Computed values

According to r²SCAN+U, Mn$_2$BO$_3$F in Pnma has a computed smallest direct gap of 3.01 eV. At the HSE06 hybrid DFT level, NbCs$_2$Cl$_5$F in I4mm shows a computed smallest direct gap of 2.05 eV.